Computed values

formula & symmetry & case & method & result \\
\hline
Hf2Zr2CN3 & Imm2, #44 & under biaxial strain of +2% in the (010) plane & WC & density of states within about 0.2 eV of the Fermi energy 0.271 states/eV per atom \\
Cu2ZnSnO4 & P-3m1, #164 & under biaxial strain of -1.5% in the (0001) plane & DFT (PBEsol) & density of states within about 0.2 eV of the Fermi energy 0.564 states/eV per atom; strain energy per atom 3.136 meV atom⁻¹; average in-plane normal stress (+ tensile, − compressive) -2.177 GPa \\